Simulation summary

A surface Al atom (bonded to 5 O; 2.4 Å below the adsorbate-free surface's top heavy atom) beside intact adsorbed AlCl3 on bare amorphous Al2O3 (coverage 0.90 per nm²) was studied in r2SCAN+rVV10 (remark: one small patch, and a learned potential made the glass; partly dissociated, with a bond stretched by over 18%; a bond of the surface opens), where its shortest bond length Al-O equals 1.79 Å and its longest bond length Al-O equals 2.14 Å.